DFT results

| compound | space group | system | theory | remark | result |
|---|---|---|---|---|---|
| SnInF₃ | No. 8 | holes | r2SCAN+SOC | - | Seebeck coefficient at 900 K (doping 1e+18 per cm³) 626 μV/K; Seebeck coefficient at 900 K (doping 1e+19 per cm³) 428 μV/K; Seebeck coefficient at 900 K (doping 1e+20 per cm³) 237 μV/K; Seebeck coefficient at 900 K (doping 1e+21 per cm³) 88 μV/K |
| barium tungsten oxide-II | - | holes | HSE06+SOC | The holes are so heavy that they may hop rather than move in bands, which the calculation assumes | Seebeck coefficient at 900 K (doping 1e+18 per cm³) 811 μV/K; Seebeck coefficient at 900 K (doping 1e+19 per cm³) 613 μV/K; Seebeck coefficient at 900 K (doping 1e+20 per cm³) 415 μV/K; Seebeck coefficient at 900 K (doping 1e+21 per cm³) 220 μV/K |
| InCl3 | C2/m | electrons | r2SCAN+SOC | - | Seebeck coefficient at 900 K (doping 1e+18 per cm³) -600 μV/K; Seebeck coefficient at 900 K (doping 1e+19 per cm³) -404 μV/K; Seebeck coefficient at 900 K (doping 1e+20 per cm³) -224 μV/K; Seebeck coefficient at 900 K (doping 1e+21 per cm³) -107 μV/K |
| RhNiAs | No. 129 | holes | HSE06+SOC | - | Seebeck coefficient at 900 K (doping 1e+18 per cm³) -15 μV/K; Seebeck coefficient at 900 K (doping 1e+19 per cm³) -15 μV/K; Seebeck coefficient at 900 K (doping 1e+20 per cm³) -15 μV/K; Seebeck coefficient at 900 K (doping 1e+21 per cm³) -15 μV/K |
| BaSrInNbO6 | F-43m | holes | r2SCAN+SOC | - | Seebeck coefficient at 900 K (doping 1e+18 per cm³) 859 μV/K; Seebeck coefficient at 900 K (doping 1e+19 per cm³) 661 μV/K; Seebeck coefficient at 900 K (doping 1e+20 per cm³) 463 μV/K; Seebeck coefficient at 900 K (doping 1e+21 per cm³) 266 μV/K |
| La₃AsS₆ | No. 36 | holes | r2SCAN+SOC | - | Seebeck coefficient at 900 K (doping 1e+18 per cm³) 724 μV/K; Seebeck coefficient at 900 K (doping 1e+19 per cm³) 526 μV/K; Seebeck coefficient at 900 K (doping 1e+20 per cm³) 327 μV/K; Seebeck coefficient at 900 K (doping 1e+21 per cm³) 130 μV/K |
| LiNO₃ (lithium nitrate) | No. 167 | CB electrons | r2SCAN+SOC | - | Seebeck coefficient at 900 K (doping 1e+18 per cm³) -832 μV/K; Seebeck coefficient at 900 K (doping 1e+19 per cm³) -634 μV/K; Seebeck coefficient at 900 K (doping 1e+20 per cm³) -435 μV/K; Seebeck coefficient at 900 K (doping 1e+21 per cm³) -239 μV/K |
| Sc₄Se₅S | No. 12 | CB electrons | HSE06+SOC | - | Seebeck coefficient at 900 K (doping 1e+18 per cm³) -112 μV/K; Seebeck coefficient at 900 K (doping 1e+19 per cm³) -221 μV/K; Seebeck coefficient at 900 K (doping 1e+20 per cm³) -180 μV/K |
| double perovskite NbLuBa₂O₆ | - | CB electrons | HSE06+SOC | - | Seebeck coefficient at 900 K (doping 1e+18 per cm³) -768 μV/K; Seebeck coefficient at 900 K (doping 1e+19 per cm³) -570 μV/K; Seebeck coefficient at 900 K (doping 1e+20 per cm³) -372 μV/K; Seebeck coefficient at 900 K (doping 1e+21 per cm³) -177 μV/K |
| NaAlPO₄F | No. 15 | holes | r2SCAN+SOC | - | Seebeck coefficient at 900 K (doping 1e+18 per cm³) 810 μV/K; Seebeck coefficient at 900 K (doping 1e+19 per cm³) 612 μV/K; Seebeck coefficient at 900 K (doping 1e+20 per cm³) 414 μV/K; Seebeck coefficient at 900 K (doping 1e+21 per cm³) 219 μV/K |
| Sn₃TeS₈ | No. 166 | holes | r2SCAN+SOC | The undoped crystal's own electrons and holes change the coefficient by 10 μV/K or more up to 10¹⁹ per cm³ at 600 K and up to 10¹⁹ at 900 K, and the second set's often at heavier doping and lower temperature too. Those values, of which some even have their sign reversed, hang on the gap, and on giving electrons and holes the same relaxation time. r2SCAN usually makes a gap too narrow. HSE06 gives these bands a gap of 0.96 eV | Seebeck coefficient at 900 K (doping 1e+18 per cm³) -84 μV/K; Seebeck coefficient at 900 K (doping 1e+19 per cm³) 166 μV/K; Seebeck coefficient at 900 K (doping 1e+20 per cm³) 324 μV/K; Seebeck coefficient at 900 K (doping 1e+21 per cm³) 132 μV/K |
| GaMg₂PN₄ | No. 31 | CB electrons | HSE06+SOC | - | Seebeck coefficient at 900 K (doping 1e+18 per cm³) -499 μV/K; Seebeck coefficient at 900 K (doping 1e+19 per cm³) -304 μV/K; Seebeck coefficient at 900 K (doping 1e+20 per cm³) -131 μV/K |
| Pb₃O₄ (lead tetroxide) | No. 55 | CB electrons | r2SCAN+SOC | - | Seebeck coefficient at 900 K (doping 1e+18 per cm³) -632 μV/K; Seebeck coefficient at 900 K (doping 1e+19 per cm³) -436 μV/K; Seebeck coefficient at 900 K (doping 1e+20 per cm³) -244 μV/K; Seebeck coefficient at 900 K (doping 1e+21 per cm³) -88 μV/K |
| β-calcium tetraborate | - | CB electrons | HSE06+SOC | - | Seebeck coefficient at 900 K (doping 1e+18 per cm³) -726 μV/K; Seebeck coefficient at 900 K (doping 1e+19 per cm³) -528 μV/K; Seebeck coefficient at 900 K (doping 1e+20 per cm³) -332 μV/K; Seebeck coefficient at 900 K (doping 1e+21 per cm³) -152 μV/K |
| Na2BaMg(PO4)2 | P-3 | holes | r2SCAN+SOC | - | Seebeck coefficient at 900 K (doping 1e+18 per cm³) 865 μV/K; Seebeck coefficient at 900 K (doping 1e+19 per cm³) 666 μV/K; Seebeck coefficient at 900 K (doping 1e+20 per cm³) 468 μV/K; Seebeck coefficient at 900 K (doping 1e+21 per cm³) 268 μV/K |
| SrO2 | C2/c | electrons | r2SCAN+SOC | - | Seebeck coefficient at 900 K (doping 1e+18 per cm³) -811 μV/K; Seebeck coefficient at 900 K (doping 1e+19 per cm³) -613 μV/K; Seebeck coefficient at 900 K (doping 1e+20 per cm³) -416 μV/K; Seebeck coefficient at 900 K (doping 1e+21 per cm³) -228 μV/K |
| CsAuNH₃ | No. 15 | holes | HSE06+SOC | - | Seebeck coefficient at 900 K (doping 1e+18 per cm³) 558 μV/K; Seebeck coefficient at 900 K (doping 1e+19 per cm³) 408 μV/K; Seebeck coefficient at 900 K (doping 1e+20 per cm³) 213 μV/K; Seebeck coefficient at 900 K (doping 1e+21 per cm³) 60 μV/K |
| HgCd3Te4 | I-42m | electrons | HSE06+SOC | - | Seebeck coefficient at 900 K (doping 1e+18 per cm³) -320 μV/K; Seebeck coefficient at 900 K (doping 1e+19 per cm³) -149 μV/K |
| SnCdAg₂SeS₃ | No. 8 | holes | r2SCAN+SOC | The undoped crystal's own electrons and holes change the coefficient by 10 μV/K or more up to 10¹⁸ per cm³ at 600 K and up to 10¹⁹ at 900 K, and the second set's often at heavier doping and lower temperature too. Those values, of which some even have their sign reversed, hang on the gap, and on giving electrons and holes the same relaxation time. r2SCAN usually makes a gap too narrow. HSE06 gives these bands a gap of 1.14 eV | Seebeck coefficient at 900 K (doping 1e+18 per cm³) -149 μV/K; Seebeck coefficient at 900 K (doping 1e+19 per cm³) 366 μV/K; Seebeck coefficient at 900 K (doping 1e+20 per cm³) 349 μV/K; Seebeck coefficient at 900 K (doping 1e+21 per cm³) 175 μV/K |
| defect chalcopyrite Al₂HgTe₄ | - | holes | r2SCAN+SOC | - | Seebeck coefficient at 900 K (doping 1e+18 per cm³) 667 μV/K; Seebeck coefficient at 900 K (doping 1e+19 per cm³) 472 μV/K; Seebeck coefficient at 900 K (doping 1e+20 per cm³) 285 μV/K; Seebeck coefficient at 900 K (doping 1e+21 per cm³) 126 μV/K |
| LaGaO3 | Imma | electrons | HSE06+SOC | - | Seebeck coefficient at 900 K (doping 1e+18 per cm³) -524 μV/K; Seebeck coefficient at 900 K (doping 1e+19 per cm³) -328 μV/K; Seebeck coefficient at 900 K (doping 1e+20 per cm³) -150 μV/K |
| Dion–Jacobson Nb₃Ba₂CsO₁₀ | - | CB electrons | r2SCAN+SOC | - | Seebeck coefficient at 900 K (doping 1e+18 per cm³) -528 μV/K; Seebeck coefficient at 900 K (doping 1e+19 per cm³) -330 μV/K; Seebeck coefficient at 900 K (doping 1e+20 per cm³) -137 μV/K |
| VNbO₅ | No. 129 | CB electrons | HSE06+SOC | - | Seebeck coefficient at 900 K (doping 1e+18 per cm³) -702 μV/K; Seebeck coefficient at 900 K (doping 1e+19 per cm³) -504 μV/K; Seebeck coefficient at 900 K (doping 1e+20 per cm³) -306 μV/K; Seebeck coefficient at 900 K (doping 1e+21 per cm³) -117 μV/K |
| NH₄BePO₄ (beryllium ammonium phosphate) | No. 33 | holes | r2SCAN+SOC | - | Seebeck coefficient at 900 K (doping 1e+18 per cm³) 802 μV/K; Seebeck coefficient at 900 K (doping 1e+19 per cm³) 604 μV/K; Seebeck coefficient at 900 K (doping 1e+20 per cm³) 405 μV/K; Seebeck coefficient at 900 K (doping 1e+21 per cm³) 208 μV/K |